Simulation summary

LaAg3Se3 [R-3, no. 148] by HSE06+SOC => σ/τ (undoped, 900 K) 9.2e-05 ×10¹⁸ per Ω m s
SbO2 [Pnna, no. 52], holes by r2SCAN+SOC => Seebeck coefficient α for a doping density of 1e+18/cm³ at 600 K 768 uV/K, Seebeck coefficient α for a doping density of 1e+19/cm³ at 600 K 569 uV/K, Seebeck coefficient α for a doping density of 1e+20/cm³ at 600 K 371 uV/K, Seebeck coefficient α for a doping density of 1e+21/cm³ at 600 K 175 uV/K